Computed values

RbAu(IO₃)₄ (space group C2), at 600 K
functional: r2SCAN
lattice thermal conductivity: 0.67 W/(m K)
isotopically pure lattice thermal conductivity: 0.67 W/(m K)
lattice thermal conductivity in 100 nm grains: 0.64 W/(m K)
lattice thermal diffusivity: 0.29 mm²/s
isochoric heat capacity: 2.30 MJ/(m³ K)
heat capacity weighted anharmonic linewidth percent of frequency: 7.8

LaGaIrO₆ (space group P3̄1c), at 300 K
functional: r2SCAN
lattice thermal conductivity: 3.6 W/(m K)
isotopically pure lattice thermal conductivity: 3.6 W/(m K)
lattice thermal conductivity in 100 nm grains: 2.9 W/(m K)
lattice thermal diffusivity: 1.5 mm²/s
isochoric heat capacity: 2.41 MJ/(m³ K)
heat capacity weighted anharmonic linewidth percent of frequency: 2.4